Calculated properties

Ni2Cu4Sn7Sb (Pm) was studied in DFT (r2SCAN), where its D(E) averaged from about 0.4 eV below to about 0.4 eV above EF equals 0.378 states/eV per atom.
Within DFT (r2SCAN), the Mn_Ta defect in Co1 Ta3 (Pm-3n, No. 223) (1 in 24) (remark: doubtful) is found to have a D(E) averaged from about 0.4 eV below to about 0.4 eV above EF of 0.692 states/eV per atom, a spin polarisation near the Fermi level of 2.33 %, a net spin magnetisation per cell of 2.425 μ_B and a largest local magnetic moment (spin contribution) of 2.785 μ_B.
InNiSn (F-43m) was studied in DFT (r2SCAN), where its D(E) averaged from about 0.4 eV below to about 0.4 eV above EF equals 0.357 states/eV per atom.
Within DFT (PBEsol), the Ag_Au^{0} defect (site 2 of 2) in Ag1 Au6 Sn1 (P-6m2, No. 187) (24-atom cell) (remark: doubtful) is found to have a D(E) averaged from about 0.4 eV below to about 0.4 eV above EF of 0.285 states/eV per atom.
The In_Ge defect in L12 Ni3Ge (1 in 8) was studied in HSE12s, where its D(E) averaged from about 0.4 eV below to about 0.4 eV above EF equals 0.517 states/eV per atom.
The As_Si defect (next to 4 Ni) in Ni1 Si1 V1 (P3m1, No. 156) (1 in 12) was studied in DFT (r2SCAN), where its D(E) averaged from about 0.4 eV below to about 0.4 eV above EF equals 0.629 states/eV per atom, its spin polarisation near the Fermi level equals 14.23 %, its net spin magnetisation per cell equals 8.445 μ_B and its largest local magnetic moment (spin contribution) equals 1.064 μ_B.
Within hybrid DFT (HSE06), the V_O^{0} defect (site 1 of 3) in Ba5 Li1 Nb4 O15 (R-3m, No. 166) (25-atom cell) is found to have a D(E) averaged from about 0.4 eV below to about 0.4 eV above EF of 0.226 states/eV per atom.
Within r²SCAN+SOC, BaRhPtIn2 (P4/nmm) is found to have a D(E) averaged from about 0.4 eV below to about 0.4 eV above EF of 0.456 states/eV per atom.
Within DFT (PBEsol), the Si_Al defect (6-fold site) in Al7 Ba3 Mg2 (R-3m, No. 166) (1 in 28) is found to have a D(E) averaged from about 0.4 eV below to about 0.4 eV above EF of 0.455 states/eV per atom.
C1 Ga6 Hf10 (P-31m, No. 162) was studied in r²SCAN+SOC, where its D(E) averaged from about 0.4 eV below to about 0.4 eV above EF equals 0.613 states/eV per atom.
Within DFT (PBEsol), Cu2 Ga1 Mg3 Y3 (P31m, No. 157) is found to have a D(E) averaged from about 0.4 eV below to about 0.4 eV above EF of 0.728 states/eV per atom.
Within DFT (PBEsol), ordered ScHf0.5Zr2Ti0.5 (P4/mmm, No. 123) is found to have a D(E) averaged from about 0.4 eV below to about 0.4 eV above EF of 1.431 states/eV per atom.
Within HSE12, YPd3Al2 (P63/mmc) is found to have a D(E) averaged from about 0.4 eV below to about 0.4 eV above EF of 0.317 states/eV per atom.
Lu substituting for Nb in Nb3Au (Pm-3n) (1 in 24) was studied in hybrid DFT (HSE06), where its D(E) averaged from about 0.4 eV below to about 0.4 eV above EF equals 0.896 states/eV per atom.
Within DFT (PBEsol), δ-Ni5Ga3 is found to have a D(E) averaged from about 0.4 eV below to about 0.4 eV above EF of 0.466 states/eV per atom.
Within SOGGA, SrMg2Rh2 (P4/mbm) is found to have a D(E) averaged from about 0.4 eV below to about 0.4 eV above EF of 0.545 states/eV per atom.
The V_Cr^{0} defect (14-fold site) in Cr8 N1 (P42/mnm, No. 136) (36-atom cell) was studied in r²SCAN+rVV10 (remark: doubtful: the cells may be in different spin or electronic states, so their differences needn't come from the stated change), where its D(E) averaged from about 0.4 eV below to about 0.4 eV above EF equals 0.238 states/eV per atom.
The Sc_Hf defect in Hf2 Pt9 Sb1 (P4/mmm, No. 123) (1 in 4) was studied in DFT (PBEsol), where its D(E) averaged from about 0.4 eV below to about 0.4 eV above EF equals 0.382 states/eV per atom.
Within r²SCAN-L, a neutral Bi-on-Sc antisite (site 2 of 3) in Sc5BiTe4 (Immm) (30-atom cell) is found to have a D(E) averaged from about 0.4 eV below to about 0.4 eV above EF of 0.732 states/eV per atom.
Within DFT (r2SCAN), the O_i^{0} defect in Mo3 Nb1 Ta4 (Pmmm, No. 47) (32-atom cell) is found to have a D(E) averaged from about 0.4 eV below to about 0.4 eV above EF of 0.757 states/eV per atom.
Within AM05, the Ag_Cu defect (13-fold site) in Cu3 Ta1 (P4/mmm, No. 123) (1 in 24) is found to have a D(E) averaged from about 0.4 eV below to about 0.4 eV above EF of 0.604 states/eV per atom.
ordered Sn0.4Si0.1Ge0.5 (Cm, No. 8) was studied in SOGGA, where its D(E) averaged from about 0.4 eV below to about 0.4 eV above EF equals 0.102 states/eV per atom.
Within DFT (r2SCAN), the Al_Ga defect in Cu1 Ga1 Pd2 Sc4 (R-3m, No. 166) (1 in 4) is found to have a D(E) averaged from about 0.4 eV below to about 0.4 eV above EF of 0.610 states/eV per atom.
The As_S defect in 2H-NbS2 (1 in 16) was studied in MS-B86bl (remark: doubtful: the cells may differ in a second way, such as a distortion that only some of them made, so their differences needn't come from the stated change), where its D(E) averaged from about 0.4 eV below to about 0.4 eV above EF equals 0.592 states/eV per atom.
Within vdW-DF2, the Si_P defect (4-fold site) in Ag2 P4 Sr3 Zn2 (P-3m1, No. 164) (1 in 16) is found to have a D(E) averaged from about 0.4 eV below to about 0.4 eV above EF of 0.127 states/eV per atom.
The Ca_Pt^{0} defect (4-fold site) in Al4 Ca2 Cu1 Pt3 (P-4m2, No. 115) (30-atom cell) was studied in hybrid DFT (HSE06), where its D(E) averaged from about 0.4 eV below to about 0.4 eV above EF equals 0.401 states/eV per atom.
Within hybrid DFT (HSE06), the Al_Si defect in Pd2 Si1 (Fm-3m, No. 225) (1 in 8) is found to have a D(E) averaged from about 0.4 eV below to about 0.4 eV above EF of 0.361 states/eV per atom.
A neutral Sn-on-Ti antisite in TiTaSn4 (I4/mcm) (24-atom cell) was studied in DFT (PBEsol), where its D(E) averaged from about 0.4 eV below to about 0.4 eV above EF equals 0.643 states/eV per atom.
A neutral Ti vacancy (site 1 of 2) in HfTi3Si4 (Pmc21) (32-atom cell) was studied in r²SCAN+SOC, where its D(E) averaged from about 0.4 eV below to about 0.4 eV above EF equals 0.433 states/eV per atom.
Within DFT (r2SCAN), the V_Ti^{0} defect (site 3 of 3) in ordered Zr1.5Ti1.5TaSi4 (Pm, No. 6) (32-atom cell) is found to have a D(E) averaged from about 0.4 eV below to about 0.4 eV above EF of 0.410 states/eV per atom.
The P_Si defect (site 4 of 5) in C8 Mo3 Si5 (R3m, No. 160) (20% P) was studied in DFT (LDA), where its D(E) averaged from about 0.4 eV below to about 0.4 eV above EF equals 0.442 states/eV per atom.
Hf4Nb2Al3C3 (C2/c) was studied in HISS, where its D(E) averaged from about 0.4 eV below to about 0.4 eV above EF equals 0.270 states/eV per atom.